Computed values

Formula, Symmetry, Theory, Result
HgGaSbTe, Pmm2, r²SCAN+rVV10, volumetric mass density 6.82 g/cc; decomposition energy (negative if stable) 66 meV/atom; cohesive energy (E_coh) 2.41 eV per atom; density of states at the Fermi level 0.03 per eV per atom
triclinic La₁₆Bi₁₆O₄₇Se, "P1, triclinic", B3LYP, calculated band gap Eg 4.2 eV